Calculated properties

With MACE-MPA-0 (machine-learned potential), we obtain for tetragonal Y2NiSiS6 (space group #123) a formation energy from the elements of -0.86 eV per atom.
With PET-MAD-S 1.6 (machine-learned potential), we obtain for PbZnSSe (space group Pmm2) a formation energy from the elements of -0.59 eV per atom.
Calculations on rhombohedral BaMn3O4 (space group #167) with PBE+U yield a formation energy from the elements of -1.93 eV per atom.
Calculations on rhombohedral K4MoPtF12 (space group #166) with PBE yield a formation energy from the elements of -2.41 eV per atom.
With optB88-vdW, we obtain for HfTaTi2Si4 (space group Pmmm) (remark: doubtful: it includes the strain energy of another functional's geometry) a formation energy from the elements of -0.33 eV per atom.
With PBE, we obtain for orthorhombic Cd3MgZnSeTe4 (space group #21) a formation energy from the elements of -0.56 eV per atom.
Calculations on orthorhombic CoGe2 (space group #64) with PBEsol yield a formation energy from the elements of -0.22 eV per atom.
With r2SCAN, we obtain for tetragonal AgCuIn2 (space group #99) (remark: doubtful: it includes the strain energy of another functional's geometry) a formation energy from the elements of 0.09 eV per atom.